compound & symmetry & system & theory & remark & CBM effective mass [m_0] & experiment \\
\hline
SiC & P3m1 & +0.75% shear strain between [11-20] and [0001] & LDA & doubtful & 0.35 & unstrained SiC (α, P63mc): electron mass 0.62 m_e (weighted average over directions) \\
Ag2CdSiSSe3 & Cm & - & PBEsol & - & 0.09 & - \\
SiH4 & I-43m & (111) in-plane biaxial strain of -2.4% & r2SCAN+D3(BJ) & doubtful & 0.81 & - \\
Rb2TiWN4 & I-4 & - & r2SCAN & - & 0.58 & - \\